DFT results

Compound, System, Theory, Remark, Result
amorphous Ga2O3, "Ga atom (bonded to 5 O at 1.85 to 1.98 Å), quenched structure 2, no defects", r2SCAN, such values missed their lab check; a learned potential made the glass, ⁷¹Ga quadrupole coupling C_Q (eQV_zz/h) -6.4 MHz; quadrupolar asymmetry 0.58
a-InGaZnO4 (cooling rate 270 K/ps), "Ga atom (bonded to 4 O at 1.83 to 1.86 Å), quenched structure 1, no defects", r2SCAN with semicore states, such values missed their lab check; a learned potential made the glass, ⁷¹Ga quadrupole coupling C_Q (eQV_zz/h) 16.8 MHz
amorphous In-Ga-Zn-O (In:Ga:Zn = 1:3:2), "Ga atom (with a share of the trapped electrons; neighbours O at 1.98, 1.99 and 2.02 Å; nearest metal Zn at 2.50 Å; 1.62 Å from the defect) at an O vacancy holding one H (charge -1; as H on metal; the missing O was bonded to 1 In, 1 Ga and 2 Zn; nearest metals Zn at 1.4 Å, Ga at 1.6 Å, Zn at 2.3 Å, In at 2.4 Å and Ga at 3.4 Å)", HSE06 on r2SCAN geometries, "such values missed their lab check; a learned potential made the glass; it may ionize in a larger cell; metals trap two of the electrons, and in HSE06 such forms are almost never as stable as charge +1", ⁷¹Ga quadrupole coupling C_Q (eQV_zz/h) -28.4 MHz; quadrupolar asymmetry 0.63
amorphous In-Ga-Zn-O (In:Ga:Zn = 1:2:1), "Ga atom (bonded to 5 O; 3.89 Å from the defect) at an O vacancy holding one H (charge +1; as H on metal; the missing O was bonded to 3 Ga; nearest metals Ga at 1.9 Å, Ga at 2.3 Å, Ga at 2.3 Å, Zn at 2.5 Å and Ga at 3.4 Å)", LAK on r2SCAN geometries, "such values missed their lab check; a learned potential made the glass; the sign means little, as η is near 1", ⁷¹Ga quadrupole coupling C_Q (eQV_zz/h) -14.6 MHz